compound	symmetry	case	functional	remark	result	lab value
KTaF6	R-3	-	r2SCAN	-	cell volume per atom 23.6 Å³/atom	-
InAg2Sb	Pmmm	-	SevenNet-l3i5 (machine-learned potential)	-	formation energy 0.08 eV/atom	-
PtBe5	F-43m	biaxial ε∥ = -3.6%, (001) plane	AM05	-	strain energy 35.13 meV per atom; average in-plane stress (tensile positive) -19.14 GPa	-
Cu2SnSiP4	I-4	-	r2SCAN	-	electrical resistivity at 300 K 32.2 μΩ·cm	-
AuLaSe2	Pnnm	-	r2SCAN	-	cell volume per atom 28.7 Å³/atom	-
IrPtNiSi3	R3m	-	HSE06	-	formation energy -0.47 eV/atom	-
Al3Cu3Rh2	P-62m	-	LDA	doubtful: it includes the strain energy of another functional's geometry	formation energy -0.44 eV/atom	-
ordered SrSe0.5Te0.5	R-3m	-	r2SCAN	without LO-TO splitting	highest-frequency Γ mode without LO–TO splitting 157 cm⁻¹	-
TaPd2P2	P-3m1	-	SevenNet-0 (machine-learned potential)	-	frequency of the lowest Γ-point optical mode (negative values denote imaginary frequencies) 46.65 cm⁻¹	-
CuPt-type In0.5Al0.5P	-	-	vdW-DF3-opt1	-	computed direct band gap 1.483 eV	In0.5Al0.5P (alloy, F-43m): smallest direct gap = 2.61 eV (film, 6e+17 carriers per cm³, p-type cladding layer in laser structure, photoreflectance)
antiperovskite Ca3SnO	Pm-3m	+0.75% biaxial strain in the (111) plane	HSE06	-	frequency of the lowest Γ-point optical mode (negative values denote imaginary frequencies) 109.7 cm⁻¹	-
ordered In0.4Al0.6As	Imm2	-	PBEsol	-	formation energy -0.33 eV/atom	-
Hf3C2F	P-3m1	-	LDA	-	DOS within ~0.2 eV of EF 0.326 states/eV per atom	-
LaScPS	R3m	-	HSE06	-	DOS within ~0.2 eV of EF 0.310 states/eV per atom; mean carrier speed at the Fermi energy 7.113 10⁵ m/s	-
PtV2Si2	P4/mbm	-	r2SCAN+rVV10	doubtful: it includes the strain energy of another functional's geometry	formation energy -0.57 eV/atom	-
Sn2Te	P63/mmc	-	PBEsol	-	ρλ figure of merit for c-axis transport 18.17 10⁻¹⁶ Ω m²	-